compound	space group	theory	result
CuHgIO6	C2/m	r²SCAN+rVV10	density ρ 6.18 g/cm³; decomposition energy ΔE$_d$ (compound minus competing phases) 101 meV/atom; cohesive energy of the solid 2.94 eV/atom
L10 MgIn	-	DFT (r2SCAN)	net spin moment 0.00 μB per atom
Ti$_4$Ni$_2$P$_5$	R$\bar{3}$m	DFT (r2SCAN)	mean atomic volume 14.6 Å3/atom
TbAuGe(10$\bar{1}$2) slab	P6$_3$mc	learned potential, on a structure that it relaxed and DFT didn't	adsorption energy of atomic hydrogen with the structure optimized and evaluated by a machine-learning potential -0.71 eV; CH$_3$ adsorption energy from relaxation with a machine-learned potential 0.14 eV; adsorption energy difference E$_{ads}$(H) − E$_{ads}$(CH$_3$) from MLIP relaxations -0.85 eV